Calculated properties

| Compound | Symmetry | System | Functional | Remark | Isotropic ¹⁷⁷Hf hyperfine coupling a [MHz] | Axial ¹⁷⁷Hf hyperfine coupling b (A∥ = a + 2b) [MHz] |
|---|---|---|---|---|---|---|
| monoclinic HfO2 | P21/c | W on Hf's site next to a vacancy of O, charge -2, spin 1, on the O site with 3 Hf at a mean 2.08 Å, about C1 symmetry, nucleus: Hf with 7 O at 2.05 to 2.26 Å, 3.73 Å from the atom with the most spin | PBEsol on HSE06 geometries | hardly checked against measurements for such a metal; the ground state is unsure; the isotropic part lacks core polarization | 6.60 | 0.36 |